{"compound": "Ba1 P3", "space_group": "C2/m", "method": "r²SCAN", "computed electronic band gap [eV]": 0.82}
{"compound": "Hg8 Re1 Te12 Zn3", "space_group": "P1", "system": "(0 1 -1)-oriented surface", "method": "r2SCAN+rVV10", "surface energy σ [J/m2]": 0.33}
{"compound": "Cd2 Hg1 S2 Se1", "space_group": "Cmc2_1", "method": "NEVPT2", "Co²⁺ ⁴T_1(F) absorption band energy [eV]": 0.709, "⁴T1(P) crystal-field transition energy of divalent cobalt [eV]": 2.28}
{"compound": "Lu2GeO5", "space_group": "C2/c", "method": "the study of doping limits (r2SCAN, against HSE06's band edges)", "n-type doping limit below the conduction band minimum [eV]": 1.06}